With r2SCAN, we obtain for Au8In2Bi (space group P-1) a reflectivity for light of wavelength 450 nm of 64 %, a reflectivity for light of wavelength 550 nm of 70 %, a reflectivity for light of wavelength 633 nm of 74 % and a reflectivity for light of wavelength 650 nm of 75 %.

With r2SCAN, we obtain for Ti6C2O3N (space group C2/m) a reflectivity for light of wavelength 450 nm of 49 %, a reflectivity for light of wavelength 550 nm of 62 %, a reflectivity for light of wavelength 633 nm of 65 % and a reflectivity for light of wavelength 650 nm of 65 %.

Calculations on BaPdPtAl2 (space group P4/nmm) with r2SCAN yield a reflectivity for light of wavelength 450 nm of 53 %, a reflectivity for light of wavelength 550 nm of 64 %, a reflectivity for light of wavelength 633 nm of 65 % and a reflectivity for light of wavelength 650 nm of 66 %.

Calculations on Fe15Ir (space group Pm-3m) with r2SCAN yield a reflectivity for light of wavelength 450 nm of 49 %, a reflectivity for light of wavelength 550 nm of 53 %, a reflectivity for light of wavelength 633 nm of 55 % and a reflectivity for light of wavelength 650 nm of 55 %.

With r2SCAN+rVV10, we obtain for Ba2NiBiN (space group P4/mmm) a reflectivity for light of wavelength 450 nm of 38 %, a reflectivity for light of wavelength 550 nm of 39 %, a reflectivity for light of wavelength 633 nm of 44 % and a reflectivity for light of wavelength 650 nm of 44 %.

With r2SCAN, we obtain for La2Pd4Zn3Ga (space group P-4m2) a reflectivity for light of wavelength 450 nm of 49 %, a reflectivity for light of wavelength 550 nm of 59 %, a reflectivity for light of wavelength 633 nm of 59 % and a reflectivity for light of wavelength 650 nm of 60 %.

With r2SCAN, we obtain for Hf5Ru4Ag (space group P4/mmm) a reflectivity for light of wavelength 450 nm of 43 %, a reflectivity for light of wavelength 550 nm of 49 %, a reflectivity for light of wavelength 633 nm of 51 % and a reflectivity for light of wavelength 650 nm of 51 %.

With r2SCAN, we obtain for CaTiNbIr2 (space group I-4m2) a reflectivity for light of wavelength 450 nm of 41 %, a reflectivity for light of wavelength 550 nm of 42 %, a reflectivity for light of wavelength 633 nm of 42 % and a reflectivity for light of wavelength 650 nm of 43 %.

Calculations on CaMgGe2 (space group Pnma) with r2SCAN yield a reflectivity for light of wavelength 450 nm of 48 %, a reflectivity for light of wavelength 550 nm of 45 %, a reflectivity for light of wavelength 633 nm of 41 % and a reflectivity for light of wavelength 650 nm of 40 %.

Calculations on PdAu5Zn8 (space group I-4) with r2SCAN yield a reflectivity for light of wavelength 450 nm of 81 %, a reflectivity for light of wavelength 550 nm of 84 %, a reflectivity for light of wavelength 633 nm of 85 % and a reflectivity for light of wavelength 650 nm of 85 %.

With r2SCAN, we obtain for BaNiRh2 (space group R-3m) a reflectivity for light of wavelength 450 nm of 57 %, a reflectivity for light of wavelength 550 nm of 61 %, a reflectivity for light of wavelength 633 nm of 64 % and a reflectivity for light of wavelength 650 nm of 64 %.

With r2SCAN, we obtain for D024 TiPd3 (space group P63/mmc) a reflectivity for light of wavelength 450 nm of 63 %, a reflectivity for light of wavelength 550 nm of 66 %, a reflectivity for light of wavelength 633 nm of 68 % and a reflectivity for light of wavelength 650 nm of 66 %.